Simulation summary

- GeSi₂O₆ [C222, #21], under uniaxial strain of +3% in the [001] direction, other dimensions fixed: DFT-LDA average distance from each atom to its closest neighbor 1.632 Å, distance from oxygen to the closest atom in its first coordination shell 1.618 Å, longest O–neighbour distance in the first coordination sphere 1.731 Å
- Sr₃ZrTi₂O₉ [P4/mmm, #123], biaxial ε_∥ = +1.5%, (001) plane: DFT (PBE) energy difference ΔE with respect to the unstrained lattice 5.769 meV/atom, avg. in-plane stress (+ = tension) 4.849 GPa